First-principles data

formula; space group; system; method; remark; result
GaCs₂H₄F; #123; -; HSE06; -; calculated E_g 1.90 eV
plutonium tribromide (PuBr₃); #63; atomically thin sheet, 2L; rVV10+SOC; doubtful; vacuum work function 5.58 eV
Mo4Rh5Zn; P4/mmm; (110) surface, 7.7 Å film; WC; -; vacuum work function 4.32 eV
PtSrO₃; #148; -; PBEsol; -; elastic Debye temperature θ_D 297.9 K
ZnPd₂Mg₆; #164; -; HSE06; -; density of states within about 0.2 eV of the Fermi energy 0.230 states/eV per atom
Ni₃PdSe₆; #146; neutral interstitial Pd, cell size N_atoms = 30; TM; -; density of states within about 0.4 eV of the Fermi energy 0.595 states/eV per atom
Sn₃Ba₈GeP₈; #1; -; r2SCAN; -; "D_calc 4.671 g cm⁻³; ⟨d_NN⟩ 2.743 Å; a-axis lattice constant 7.675 Å; lattice parameter b 8.765 Å; c-axis lattice parameter 9.718 Å; mean bond length at the Ge site for 3-fold coordination 2.427 Å"
Bi₃Sr₄Ba₂O₂; #139; -; HSE06; -; calculated E_g 0.00 eV
NbScSi; #139; -; r2SCAN; -; density of states within about 0.2 eV of the Fermi energy 1.020 states/eV per atom
AuAs₂OF₁₁; #1; intermediate defect pair; r2SCAN; doubtful: it includes the strain energy of another functional's geometry; energy of the pair relative to the two isolated defects -0.036 eV
Sn₂ZrSSe₅; #8; atomically thin sheet, layer number N = 1; HSE06+D3; -; IP 6.53 eV
Al₃InAs₂Sb₂; #160; -; MACE-MPA-0+D3(BJ) (machine-learned potential); -; "Voigt–Reuss–Hill shear modulus 24.96 GPa; E_VRH 66.07 GPa; elastic stiffness constant C11 102.3 GPa; elastic stiffness constant C12 44.64 GPa; elastic stiffness constant C13 39.54 GPa; elastic stiffness constant C33 110.0 GPa"
AuPdPt₄; #123; neutral antisite Pt on the Pd sublattice, 24-atom simulation cell, with respect to the elemental phases; BEEF-vdW; -; defect formation energy -0.02 eV
(100) SnLa₂Se₅ surface; #55; film thickness 8.1 Å; r2SCAN; -; IP 6.09 eV
Pt6Ni2Al; C2/m; -; PET-OMat-S (machine-learned potential); -; V/N 14.4 Å³/atom
AlFe₈; #139; Pt at the Fe position (next to 1 Al and 13 Fe), 1 out of 24; HSEsol; -; "density of states within about 0.4 eV of the Fermi energy 0.384 states/eV per atom; DOS spin polarization near E_F -45.21 %; total magnetic moment per cell 65.49 μB; highest spin magnetic moment among all atomic sites 3.063 μB"